Calculated properties

| Crystal | Symmetry | Functional | V/N [Å³ per atom] |
|---|---|---|---|
| monoclinic SrW₂O₆ | C2/m | r²SCAN+U | 14.4 |
| tetragonal CaY₂Ag | P4mm | r²SCAN | 30.4 |
| monoclinic BaZnSbF₇ | P2₁/c | r²SCAN | 14.7 |
| Nb14IrGa | Cmmm | r²SCAN | 17.5 |
| monoclinic GdSbO₄ | P2₁/c | r²SCAN | 12.8 |
| triclinic C₁₅H₁₂CoN₆O₃ | P1̄ | r²SCAN+rVV10 | 10.8 |
| Co2NiP | I-4 | r²SCAN | 10.7 |
| hexagonal YFe₄B | P6/mmm | r²SCAN | 13.1 |
| orthorhombic Ta₆Rh₅Pt | Immm | r²SCAN | 15.7 |
| Sr2AgIn3Al4 | P-4m2 | r²SCAN | 24.2 |
| trigonal Au₂Zn₃ | P3̄m1 | r²SCAN | 17.2 |
| Th2OsSi3 | Fmmm | r²SCAN | 20.7 |